{"formula": "LiAlZr6I12", "sg": "R-3", "case": "(31-42) surface", "xc": "r2SCAN+rVV10", "E_surf [J m⁻²]": 0.29}